DFT (r2SCAN) gives MgMoO [Cm, No. 8] (NSP calculation) a theoretical band-gap energy of 0.00 eV.
DFT (r2SCAN) predicts that Ta$_2$VN$_5$ [P2$_1$/c, No. 14] has an E$_{form}$ of -1.09 eV atom⁻¹.
DFT (r2SCAN) predicts that Fe$_3$Co$_4$ [C2/m, No. 12] has a maximum local magnetic moment of 2.95 Bohr magnetons, a saturation magnetization of 2.35 T, an abs((N_↑ − N_↓)/(N_↑ + N_↓)) at E$_F$ of 50 % and a lowest energy among non-FM spin configurations, referenced to FM of 232 meV per magnetic atom.
r2SCAN+U gives MgV$_2$O$_3$ [P$\bar{3}$m1, No. 164] a net spin moment of 0.00 μ_B/atom.
derived from AFQMC on cohesion (with the RPA's size correction) predicts that TlCd$_2$AuS$_4$ [I4/m, No. 87] has an electron correlation contribution to the cohesive energy of 1.61 eV atom⁻¹.
DFT (r2SCAN) predicts that In2W2O5 [P21/c] has an E$_{form}$ of -1.72 eV atom⁻¹.
DFT (r2SCAN) predicts that Gd$_3$Al$_5$O$_{12}$ [P$\bar{3}$m1, No. 164] has a calculated density of 5.83 g/cm3, a ΔE vs. competing phases of 253 meV atom⁻¹ and a cohesive energy E$_c$ of 6.47 eV atom⁻¹. Measurements on Gd3Al5O12 (garnet, Ia-3d) find a density of 5.97 g/cm³ (theoretical density from lattice constant).
DFT (r2SCAN) gives the (001) surface of MgVSiO$_4$ [P4$_1$22, No. 91] an E$_{surf}$ of 1.57 J/m^2.
r2SCAN+U gives Cu$_4$VO$_4$ [C2/m, No. 12] a calculated density of 6.16 g/cm3 and a ΔE vs. competing phases of 55 meV atom⁻¹.
r2SCAN+rVV10 predicts that In$_2$TiOBr$_4$ [P4mm, No. 99] has a calculated density of 4.55 g/cm3, a ΔE vs. competing phases of 67 meV atom⁻¹ and a cohesive energy E$_c$ of 3.74 eV atom⁻¹.
DFT (r2SCAN) predicts that CsCuGeS$_4$ [P4$_2$/mnm, No. 136] has a r2SCAN-calculated ε$_{inf}$ of 4.09.
r2SCAN+rVV10 gives BaAu$_2$Ge [I$\bar{4}$2d, No. 122] an E$_{form}$ of -0.37 eV atom⁻¹.
DFT (r2SCAN) gives YNb$_3$O$_6$ [Immm, No. 71] a net spin moment of 0.00 μ_B/atom.
DFT (r2SCAN) predicts that CuAs2 [P21/c] has a calculated density of 6.08 g/cm3, a ΔE vs. competing phases of 4 meV atom⁻¹ and a cohesive energy E$_c$ of 3.22 eV atom⁻¹. Measurements on CuAs2 (P21/c) find a density of 5.97 g/cm³ (paxite, calculated from X-ray cell).
DFT (r2SCAN) predicts that La2PdIrO6 [P21/m] has a calculated density of 8.30 g/cm3 and a cohesive energy E$_c$ of 5.86 eV atom⁻¹.
DFT (r2SCAN) predicts that tetragonal BaAcGe3 [#122] has a bulk modulus K of 48 GPa.